- AgCuBr₂ (#115), neutral Ag_Cu defect, 32 atoms per supercell, pure elements as reference: r²SCAN+D3(BJ)-ATM formation enthalpy -0.16 eV